Mg(NO3)2·2H2O (P21/c): calculated and measured properties

### Formation energy
| source | value | notes |
|---|---|---|
| r²SCAN+rVV10 | -1.047 eV/atom | calculated |
| experiment | -336.8 kcal/mol for Mg(NO3)2(H2O)2, or -0.9737 eV/atom | formation enthalpy, 298 K |
| experiment | -336.62 kcal/mol for Mg(NO3)2(H2O)2, or -0.97317 eV/atom | formation enthalpy, 298 K |

### Density
| source | value | notes |
|---|---|---|
| r²SCAN+rVV10 | 2.16 g/cm³ | calculated |
| experiment | 2.0256 g/cm³ | 298 K |